DFT results

Task: estimate the RPBE//r²SCAN+rVV10 result for the etch step (*O)SiF3 + COF2(g) → *OCOF + SiF4(g) (COF2 breaking the last Si-O back bond; once the site has reacted with 2 HF) on low-cristobalite SiO2(101) surface with 4.9 F per 100 Å² (1.63 nm² surface cell) (remark: not checked against measurements; a better way to the gas may need less).
Answer: desorption energy E_des of the volatile product -0.20 eV

Q: What does ωB97M-V//r²SCAN+rVV10 give for the reaction O-H* + O-Si(SiCl3)Cl2* → (O)2Si(SiCl3)Cl* + HCl (later ligand exchange; following O-H* + Si2Cl6 → O-Si(SiCl3)Cl2* + HCl; the grafted Si is bonded to one O of the surface; SiCl3 = trichlorosilyl) on silicon (100)-(2×1) surface passivated with one OH and one H per dimer, OH groups in a line on one side of the dimer row (1.18 nm² surface cell) (remark: not checked against measurements; includes a rearrangement after desorption; may be largely strain)?
A: The desorption energy E_des (gaseous product) is -0.14 eV.